DFT results

Pt9Hf2Sc in P4/mmm, Va_Hf^0 defect, cell size N_atoms = 24; HSE06 hybrid DFT; density of states within about 0.4 eV of the Fermi energy 0.517 states/eV per atom
AlRuLa2O6 in R-3, (11-20)-oriented surface, thickness t = 11.1 Å; HSE06 hybrid DFT; maximum spin magnetic moment on a single atom 0.695 μB
WV, film with its surfaces parallel to the (100) planes, film thickness ~8 Å; GGA-PBEsol; vacuum work function 3.88 eV
InCuAgY in F-43m, (110)-oriented surface, thickness t = 7.1 Å; GGA-PBEsol; surface formation energy 1.24 J/m²